{"formula": "reaction Ru(dmpd)2* → Ru(CH3C(CH)CHC(CH2)CH3)(dmpd)* + H* on Ru(0001) precovered with 5.0 O per nm²", "case": "1.59 nm² cell, dmpd: 2,4-dimethylpentadienyl", "xc": "optB88-vdW//rev-vdW-DF2", "remark": "the same calculation in rev-vdW-DF2 missed its lab check on clean surfaces' barriers; any barrier to entering the layer is left out", "E_a,app (from the gas-phase reactant) [eV]": -0.94}
{"formula": "N2H4* dissociation into NH2NH* + H* on the Rh(211) surface at an acac coverage of 1.7 nm⁻²", "case": "1.78 nm² cell, acac: acetylacetonate", "xc": "RPBE//rev-vdW-DF2", "remark": "any barrier to entering the layer is left out", "E_a,app (from the gas-phase reactant) [eV]": 0.13}